DFT results

crystal, case, functional, remark, share of the named motion in the band [%]
amorphous SiO2 surface with 4.1 OH groups per nm², "band of the torsion of CH3 bonded to N (mixed with the skeletal bend at Si bonded to two C, N and O; skeletal bend at Si bonded to four O; 2 modes per cell) at the reacting site after the step O-H* + SiMe3(NMe2) → O-SiMe2(NMe2)* + CH4, 1.5 nm² surface cell", r2SCAN+rVV10, "one small patch, and a learned potential made the glass; noisy force constants; the product may have lower forms; less sure, as it couples to atoms that were held", 40
Si(001)-2×1 surface without adsorbates, "band of the bend of SiH bonded to C and two Si (mixed with the C-Si stretch of SiH3 bonded to C; skeletal bend at C bonded to four Si; the higher in wavenumber of 2 such; one mode per cell) at the reacting site after the step SiH4(g) → SiH3* + H* (at the two atoms of one dimer (bare Si and bare C)), 2.4 nm² surface cell", r2SCAN+rVV10, "the structure has an imaginary mode, so may not be a minimum; the product may have lower forms", 39
β-Si3N4(0001) functionalized with NH2 at 6.0/nm² and NH at 6.0/nm², "band of the antisymmetric deformation of CH3 bonded to C (mixed with the umbrella of CH3 bonded to O; antisymmetric deformation of CH3 bonded to O; 5 modes per cell) at the reacting site after the step N-H* + Hf(MeCp)2Me(OMe) → N-Hf(MeCp)2(OMe)* + CH4, 1.5 nm² surface cell", r2SCAN+rVV10, the product may have lower forms, 53